Formula	Symmetry	Case	Method	Conduction band minimum below the vacuum level [eV]
AlAs<sub>4</sub>Ga<sub>3</sub>	Cm	(010) face, 4.1 Å thick layer	DFT (PBEsol)	3.8